First-principles data

Within DFT-PBE, LiBiTi2O6 (R3) ((0001) plane strained biaxially by -1.5%) is found to have a conduction-band effective mass of 1.82 m₀.

Within PBE+D3(BJ), zinc-blende CdS (F-43m) is found to have a ΔE relative to the WZ phase of 0.98 meV/atom.

Within PBE+rVV10L+U, BiTiO3 (Pm-3m) is found to have a density of states N(E) averaged over approximately EF ± 0.2 eV of 0.457 states/eV per atom.

ScInN2 (R-3m) was studied in MACE-MPA-0+D3(BJ) (machine-learned potential), where its second-order elastic constant C44 equals 93.09 GPa.

Cu3Au-type LiAu3 was studied in WC, where its average vF equals 8.555 10⁵ m/s.

Au5Sn (R32) was studied in LAK, where its density of states N(E) averaged over approximately EF ± 0.2 eV equals 0.247 states/eV per atom.

Within DFT-PBE, La2FeAlO6 (P4/mmm) is found to have an E_f of -2.8 eV per atom.

MgZrO3 (I4/mcm) was studied in DFT (LDA), where its mean atomic volume equals 12 Å³/atom.

In2Ga2P3Sb (Cm) was studied in DFT-PBE, where its density equals 4.729 g/cm^3, its mean distance to the closest neighbouring atom equals 2.485 angstrom, its a-axis lattice constant equals 13.77 angstrom, its b lattice parameter equals 4.146 angstrom, its lattice constant c equals 7.290 angstrom and its β (conventional cell) equals 99.91 deg.

Lu2Se3 (R-3c) was studied in DFT-r2SCAN, where its mean atomic volume equals 27 Å³/atom.

Within DFT-PBE, CsKAgAuCl6 (F-43m) is found to have a density of states N(E) averaged over approximately EF ± 0.2 eV of 0.248 states/eV per atom.

Within GLLB-SC, Cd2SSe (R3m) (at 3 GPa) is found to have a calculated Eg of 1.7 eV.